Calculated properties

Task: estimate the r2SCAN result for tetragonal Zr5Hg3(101) surface in I4/mcm.
Answer: workfunction 3.79 eV